Calculated properties

With PW91, we obtain for SiGe [P63/mmc] (remark: doubtful: it includes the strain energy of another functional's geometry) an energy relative to the Cm phase of 348.5 meV/atom.